Simulation summary

At the r2SCAN shifted to the HSE06 gap level, Yb2TeO6 in P321 shows a refractive index n (λ → ∞) of 1.80, a high-frequency dielectric constant of 3.25, an optical constant n at 589 nm of 1.82, a zero-frequency electronic birefringence Δn(0) of 0.023, a Δn(589 nm) of 0.024 and a reciprocal dispersive power of 55.